Calculated properties

compound  space group  case  method  remark  result
Fr2AgAsCl6  Fm-3m  -1.2% biaxial strain in the (001) plane  r²SCAN  -  softest optical mode frequency at q = 0 (negative if unstable) 41.31 cm-1; ε_∞ (isotropic average) 4.571; isotropically averaged refractive index n(λ → ∞) 2.138; birefringence (n_e − n_o) -0.047
RhPtMnHf  F-43m  -  HSE06  -  softest optical mode frequency at q = 0 (negative if unstable) 127.5 cm-1
Al₃Rh₂Mn  P4/mmm  lattice parameters set to MnCo₂Al₃ values  HSE06  doubtful  softest optical mode frequency at q = 0 (negative if unstable) 122.2 cm-1
dehydroxylated pyrophyllite (Al₂Si₄O₁₁)  P-1  (001) in-plane biaxial strain of +0.75%  HSE06+D3(BJ)  -  softest optical mode frequency at q = 0 (negative if unstable) 92.58 cm-1
orthorhombic AgCNS  Pnnm  -2% biaxial strain in the (001) plane  GGA-PBEsol  -  softest optical mode frequency at q = 0 (negative if unstable) 17.17 cm-1; ε_∞ (isotropic average) 4.184; isotropically averaged refractive index n(λ → ∞) 2.046
Ag₂TeF₆  P-31m  -  SevenNet-l3i5+D3(BJ) (machine-learned potential)  -  softest optical mode frequency at q = 0 (negative if unstable) -106.4 cm-1
In4AlAsSb4  R3m  -  r²SCAN  -  softest optical mode frequency at q = 0 (negative if unstable) 27.56 cm-1
GaInNAs  R3m  -  GGA-PBEsol  -  softest optical mode frequency at q = 0 (negative if unstable) 31.86 cm-1
NbSi₄C₅  P3m1  -  GFN1-xTB (tight binding)  -  softest optical mode frequency at q = 0 (negative if unstable) 79.58 cm-1
SrAg2Ga  R-3m  -  r²SCAN  -  softest optical mode frequency at q = 0 (negative if unstable) 43.57 cm-1
NbVP₂  P-3m1  -  PET-OMat-S (machine-learned potential)  -  softest optical mode frequency at q = 0 (negative if unstable) 199.4 cm-1
InPd₃  Pm-3m  -  AM05  -  softest optical mode frequency at q = 0 (negative if unstable) 128.2 cm-1
Ag₂ScYGe₂  P3m1  -  HSE06  -  softest optical mode frequency at q = 0 (negative if unstable) 83.98 cm-1
NbPSe  Immm  -  SevenNet-0 (machine-learned potential)  -  softest optical mode frequency at q = 0 (negative if unstable) 78.36 cm-1
WTaS₂Te₂  P3m1  -  r2SCAN+rVV10  -  softest optical mode frequency at q = 0 (negative if unstable) 19.47 cm-1
Na2In2S3Se  C2  -  HSE06  -  softest optical mode frequency at q = 0 (negative if unstable) 69.35 cm-1
Au₃Ba₂Si  Pmm2  -  HSE06  -  softest optical mode frequency at q = 0 (negative if unstable) 50.53 cm-1
Ag₄CuCd  C2/m  -  HISS  -  softest optical mode frequency at q = 0 (negative if unstable) 62.90 cm-1
Co₈MoCr  P4/m  -  PET-OMat-S (machine-learned potential)  -  softest optical mode frequency at q = 0 (negative if unstable) 146.7 cm-1
Ni₂ReTi₃  P4/mmm  -3% axial strain in the [100] direction  MACE-MPA-0 (machine-learned potential)  -  softest optical mode frequency at q = 0 (negative if unstable) 74.94 cm-1
Ge₃Si₁₁  R3m  +0.8% axial strain in the [1-100] direction  HSE06  -  softest optical mode frequency at q = 0 (negative if unstable) 56.03 cm-1
ordered Hg₀.₇₅Mg₀.₂₅S₀.₅Se₀.₅  Cmm2  -  GGA-PBEsol  -  softest optical mode frequency at q = 0 (negative if unstable) 17.54 cm-1
In5P3AsSb  Cm  +0.75% biaxial strain in the (001) plane  PET-MAD-S 1.6 (machine-learned potential)  -  softest optical mode frequency at q = 0 (negative if unstable) 46.18 cm-1
TiRuCu2  P4/mmm  -  GGA-PBEsol  -  softest optical mode frequency at q = 0 (negative if unstable) 174.0 cm-1; phonon-limited basal-plane resistivity at 300 K 14.85 uOhm cm; phonon-limited resistivity along the c axis at 300 K 12.40 uOhm cm; λ_ep 0.089; electron MFP at 300 K 28.24 nm
Sn₂ZrS₃Se₃  R3  -  rVV10  -  softest optical mode frequency at q = 0 (negative if unstable) 53.90 cm-1
Al₂CuTi  R3m  -  GGA-PBEsol  -  softest optical mode frequency at q = 0 (negative if unstable) 109.7 cm-1; phonon-limited basal-plane resistivity at 300 K 14.27 uOhm cm; phonon-limited resistivity along the c axis at 300 K 86.91 uOhm cm; λ_ep 0.253; electron MFP at 300 K 9.558 nm
ordered Ba₂Mg₀.₅Cd₀.₅  P4/mmm  -  GGA-PBEsol  -  softest optical mode frequency at q = 0 (negative if unstable) 28.77 cm-1
YCaC₄  Cmmm  +3% axial strain in the [001] direction  PET-MAD-S 1.6 (machine-learned potential)  -  softest optical mode frequency at q = 0 (negative if unstable) 98.72 cm-1
VKTe₃  C222₁  -  HSE06  -  softest optical mode frequency at q = 0 (negative if unstable) 15.26 cm-1
InCo₂Ge₂  P-3m1  -  HSE06  -  softest optical mode frequency at q = 0 (negative if unstable) 86.77 cm-1
L12 AgPt₃  Pm-3m  +1.6% axial strain in the [001] direction  r²SCAN  -  softest optical mode frequency at q = 0 (negative if unstable) 115.8 cm-1
ordered Sc₀.₄Ga₀.₆N  Imm2  -  r²SCAN  -  softest optical mode frequency at q = 0 (negative if unstable) 119.2 cm-1; lattice thermal conductivity (κ_xx + κ_yy + κ_zz)/3 at 300 K 51.63 W/m·K; average κ_L at 300 K (isotopically pure) 53.79 W/m·K